DFT results

AlPO₄ (Cc) was studied in r²SCAN+rVV10, where its theoretical density equals 2.24 g cm⁻³, its energy above the convex hull of competing phases equals 23 meV atom⁻¹ and its E_coh per atom equals 5.98 eV atom⁻¹. As measured, AlPO4 (P3121) has a density of 2.57 g/cm³ (printed as specific gravity). chalcopyrite CuBSe₂ (I-42d) was studied in r²SCAN+rVV10, where its theoretical density equals 5.77 g cm⁻³ and its E_coh per atom equals 4.15 eV atom⁻¹. Within r2SCAN meta-GGA, CuIn (P6₃/mmc) is found to have a theoretical density of 7.95 g cm⁻³, an energy above the convex hull of competing phases of 72 meV atom⁻¹, an E_coh per atom of 3.14 eV atom⁻¹ and a density of states at the Fermi energy of 0.43 per eV per atom. Within r²SCAN+rVV10, HfSeS (P3m1) is found to have a theoretical density of 6.74 g cm⁻³, an energy above the convex hull of competing phases of 2 meV atom⁻¹ and an E_coh per atom of 5.83 eV atom⁻¹. Within r2SCAN meta-GGA, BaCdS₂ (Cmcm) is found to have a theoretical density of 4.71 g cm⁻³ and an E_coh per atom of 3.86 eV atom⁻¹. δ-AuSn (P63/mmc) was studied in r2SCAN meta-GGA, where its theoretical density equals 11.39 g cm⁻³, its energy above the convex hull of competing phases equals -43 meV atom⁻¹, its E_coh per atom equals 3.47 eV atom⁻¹ and its density of states at the Fermi energy equals 0.32 per eV per atom. Measurements on AuSn (P63/mmc) find a density of 11.6 g/cm³ (NiAs type). rocksalt InSe (Fm-3m) was studied in r2SCAN meta-GGA, where its theoretical density equals 6.39 g cm⁻³, its energy above the convex hull of competing phases equals 134 meV atom⁻¹, its E_coh per atom equals 3.01 eV atom⁻¹ and its density of states at the Fermi energy equals 0.51 per eV per atom. Experiment gives InSe (phase not stated) a density of 5.55 g/cm³. LiAlSbN3 (P21) was studied in r²SCAN+rVV10, where its theoretical density equals 4.49 g cm⁻³, its energy above the convex hull of competing phases equals 133 meV atom⁻¹ and its E_coh per atom equals 4.36 eV atom⁻¹. LuY(BO₃)₂ (R-3) was studied in r2SCAN meta-GGA, where its theoretical density equals 5.48 g cm⁻³, its energy above the convex hull of competing phases equals 22 meV atom⁻¹ and its E_coh per atom equals 7.12 eV atom⁻¹. CaTi₂O₄ (Cmcm) was studied in r2SCAN meta-GGA, where its theoretical density equals 4.44 g cm⁻³, its energy above the convex hull of competing phases equals 31 meV atom⁻¹, its E_coh per atom equals 6.48 eV atom⁻¹ and its density of states at the Fermi energy equals 0.39 per eV per atom. LaPdSn (P6₃/mmc) was studied in r2SCAN meta-GGA, where its theoretical density equals 7.79 g cm⁻³, its E_coh per atom equals 4.68 eV atom⁻¹ and its density of states at the Fermi energy equals 0.826 per eV per atom. Within r2SCAN meta-GGA, YGaGeO₅ (Pbam) is found to have a theoretical density of 5.90 g cm⁻³ and an E_coh per atom of 5.76 eV atom⁻¹. Within r2SCAN meta-GGA, Li₅TiN₃ (I-4m2) is found to have a theoretical density of 2.33 g cm⁻³ and an E_coh per atom of 3.81 eV atom⁻¹. Measurements on Li5TiN3 (cubic, Ia-3) find a density of 2.3 g/cm³. Within r2SCAN meta-GGA, SnF₂ (Fdd2) is found to have a theoretical density of 4.65 g cm⁻³ and an E_coh per atom of 4.03 eV atom⁻¹. Experiment gives SnF2 (C2/c) a density of 4.85 g/cm³ (293 K) and a cohesive energy of 3.81 eV per atom (heats of formation). Within r2SCAN meta-GGA, TiCuSn (P63mc) is found to have a theoretical density of 7.59 g cm⁻³, an energy above the convex hull of competing phases of 9 meV atom⁻¹, an E_coh per atom of 4.18 eV atom⁻¹ and a density of states at the Fermi energy of 0.45 per eV per atom. Within DFT (PBEsol), MgZrAu2 (Fm-3m) is found to have a theoretical density of 11.53 g cm⁻³ and a density of states at the Fermi energy of 0.47 per eV per atom. Within r2SCAN meta-GGA, Zr₂NbGe₂ (P4/mbm) is found to have a theoretical density of 7.55 g cm⁻³, an E_coh per atom of 5.94 eV atom⁻¹ and a density of states at the Fermi energy of 0.358 per eV per atom. Ac3Cu3Sb4 (I-43d) was studied in r2SCAN meta-GGA, where its theoretical density equals 8.62 g cm⁻³, its energy above the convex hull of competing phases equals 23 meV atom⁻¹ and its E_coh per atom equals 4.15 eV atom⁻¹. Within r2SCAN meta-GGA, Th₃C₂N (P-3m1) is found to have a theoretical density of 10.80 g cm⁻³, an energy above the convex hull of competing phases of 0 meV atom⁻¹, an E_coh per atom of 7.18 eV atom⁻¹ and a density of states at the Fermi energy of 0.27 per eV per atom. Be₂PtSe₃ (P4₂/mmc) was studied in r2SCAN meta-GGA, where its theoretical density equals 6.67 g cm⁻³ and its E_coh per atom equals 4.20 eV atom⁻¹. Ba₅Te₄I₄Cl₂ (P4/n) was studied in r²SCAN+rVV10, where its theoretical density equals 5.20 g cm⁻³ and its E_coh per atom equals 3.93 eV atom⁻¹. Tc4O11F6 (P-1) was studied in r2SCAN meta-GGA, where its theoretical density equals 3.94 g cm⁻³, its energy above the convex hull of competing phases equals 21 meV atom⁻¹ and its E_coh per atom equals 4.59 eV atom⁻¹. Within r²SCAN+rVV10, ScTc₃C (Pm-3m) is found to have a theoretical density of 8.35 g cm⁻³, an energy above the convex hull of competing phases of 215 meV atom⁻¹, an E_coh per atom of 6.47 eV atom⁻¹ and a density of states at the Fermi energy of 0.64 per eV per atom. Pd₂CuH₃ (R3m) was studied in r2SCAN meta-GGA, where its theoretical density equals 8.73 g cm⁻³, its E_coh per atom equals 3.21 eV atom⁻¹ and its density of states at the Fermi energy equals 0.175 per eV per atom. KRu₂P₂ (I4/mmm) was studied in r²SCAN+rVV10, where its theoretical density equals 5.12 g cm⁻³, its energy above the convex hull of competing phases equals -67 meV atom⁻¹, its E_coh per atom equals 4.99 eV atom⁻¹ and its density of states at the Fermi energy equals 0.43 per eV per atom. Within r2SCAN meta-GGA, LuZr3 (Pm-3m) is found to have a theoretical density of 7.65 g cm⁻³, an E_coh per atom of 5.24 eV atom⁻¹ and a density of states at the Fermi energy of 1.57 per eV per atom. Within r²SCAN+rVV10, MoSe₂ (Pnnm) is found to have a theoretical density of 7.35 g cm⁻³, an energy above the convex hull of competing phases of 318 meV atom⁻¹, an E_coh per atom of 4.24 eV atom⁻¹ and a density of states at the Fermi energy of 0.35 per eV per atom. When MoSe2 (2H, P63/mmc) is measured, the density is 6.9 g/cm³. When MoSe2 (P63/mmc) is measured, the cohesive energy is 4.55 eV per atom (heats of formation). Within r²SCAN+rVV10, BaSn₂S₅ (Pccn) is found to have a theoretical density of 4.39 g cm⁻³, an energy above the convex hull of competing phases of 7 meV atom⁻¹ and an E_coh per atom of 4.11 eV atom⁻¹. As measured, BaSn2S5 (orthorhombic) has a density of 4.407 g/cm³ (single crystal, X-ray diffraction). Th₂CO (R-3m) was studied in r2SCAN meta-GGA, where its theoretical density equals 11.49 g cm⁻³, its energy above the convex hull of competing phases equals 19 meV atom⁻¹, its E_coh per atom equals 7.36 eV atom⁻¹ and its density of states at the Fermi energy equals 0.51 per eV per atom. Within r2SCAN meta-GGA, Pd₂CuH₂ (I4/mmm) is found to have a theoretical density of 9.83 g cm⁻³, an energy above the convex hull of competing phases of 17 meV atom⁻¹ and a density of states at the Fermi energy of 0.18 per eV per atom. Within r²SCAN+rVV10, ordered Na₀.₅Li₀.₅N₃ (C2/m) is found to have a theoretical density of 1.97 g cm⁻³ and an E_coh per atom of 4.12 eV atom⁻¹. Within r2SCAN meta-GGA, Ca3InH (Pm-3m) is found to have a theoretical density of 3.17 g cm⁻³, an energy above the convex hull of competing phases of 64 meV atom⁻¹, an E_coh per atom of 2.64 eV atom⁻¹ and a density of states at the Fermi energy of 0.48 per eV per atom.